ScVPt₂Sn₂(010) surface [Pmn2₁], outermost layer VPtSn, subsurface Pt, from the bulk band edges by HSE06 hybrid DFT => electron affinity 4.29 eV
CrTiMoO₆(210) surface [P4₂nm], outermost layer 3 O, subsurface CrTiMo, from the bulk band edges by r2SCAN+U => electron affinity 5.55 eV
TiSn7O16 [Immm], (110) surface, ending in 4 O over TiSn3, from the bulk band edges by r2SCAN meta-GGA => electron affinity 5.84 eV
Sr3Hf2O7 [Ccce], (010) surface, ending in O over Sr, from the bulk band edges by HSE06 hybrid DFT => electron affinity -0.70 eV
BaSrTeSe(101̄1) surface [R3m], outermost layer half a layer of Ba, subsurface Te, from the bulk band edges by r2SCAN+rVV10 => electron affinity 2.10 eV
ZnMnSi₂O₆(100) surface [C2/c], outermost layer O, subsurface O, Si, half a layer of O and ZnMn, from the bulk band edges by HSE06 hybrid DFT => electron affinity 3.92 eV
Mg₂HgCdS₄(102) surface [I4̄2m], outermost layer Mg₂HgCdS₄, subsurface Mg₂HgCdS₄, from the bulk band edges by r2SCAN meta-GGA => electron affinity 4.36 eV
silver pyrosulfate (Ag₂S₂O₇) [P1̄], (010) surface, outermost layer O, subsurface O, from the bulk band edges by r2SCAN meta-GGA => electron affinity 4.29 eV
BaPt(PO₄)₂(001) surface [C2/m], outermost layer half a layer of Ba, subsurface O, from the bulk band edges by r2SCAN meta-GGA => electron affinity 1.16 eV
NaGe3P3 [Pmc21], (010) surface, ending in NaP over Ge, from the bulk band edges by r2SCAN meta-GGA => electron affinity 3.25 eV
Sr₃BCNCl₂(201) surface [Pnma], outermost layer SrCl (out of Sr₂CCl), subsurface N, SrB, SrC (out of Sr₂CCl) and CCl, from the bulk band edges by HSE06 hybrid DFT => electron affinity 0.57 eV
C18H20N4NiO6 [P-1], (-111) surface, ending in 2 H over 2 H and HO, from the bulk band edges by r2SCAN+rVV10 => electron affinity 1.67 eV